compound & space group & functional & remark & mixing enthalpy with respect to Cmcm NiCuC4N4 and Cmcm NiAgC4N4 [meV atom⁻¹] \\
\hline
Ni2CuAgC8N8 & Amm2 & rVV10 & doubtful: two programs disagree under rVV10 & 11.25 \\